We ran r²SCAN on an O atom (bonded to 3 In and 1 Ga; 3.83 Å from the defect) at an O vacancy (charge +2; the missing O was bonded to 3 In and 1 Ga; nearest metals Ga at 2.2 Å, In at 2.2 Å, In at 2.3 Å, In at 2.6 Å and Ga at 3.4 Å) in amorphous InGaZnO4 (remark: such values missed their lab check; a learned potential made the glass) and found that its ¹⁷O quadrupolar coupling constant C_Q is 2.66 MHz and its η (EFG) is 0.58.